Computed values

1. Al(CH₃)Cl adsorbate on Cu(111): rev-vdW-DF2 shortest bond from adsorbate Al to surface Cu 2.48 Å, shortest bond from adsorbate Cl to surface Cu 2.52 Å, Al-C bond length within the adsorbate 1.95 Å, C-H bond length within the adsorbate 1.10 Å, Al-Cl bond length within the adsorbate 2.25 Å